[DFT-r2SCAN] A15 GeV3 (Pm-3n), (211) facet: vacuum work function = 3.99 eV
[r²SCAN+rVV10] Ge2TaZr2 (P4/mbm), (211) facet: vacuum work function = 4.08 eV
[DFT-PBEsol] HSbTi3 (Pm-3m), (221) facet: vacuum work function = 3.88 eV
[DFT-r2SCAN] Ni3O4 (Cmmm), (201) facet: vacuum work function = 5.52 eV
[DFT-PBEsol] Cu3IrMg2 (R-3m), (20-25) facet: vacuum work function = 4.01 eV
[DFT-r2SCAN] CuSiTi (Pnma), (013) facet: vacuum work function = 4.32 eV
[DFT-r2SCAN] LiDy2Ir2 (Immm), (011) surface: vacuum work function = 3.36 eV
[r²SCAN+rVV10] BaO2Sc2 (I4/mmm), (107) facet: vacuum work function = 2.82 eV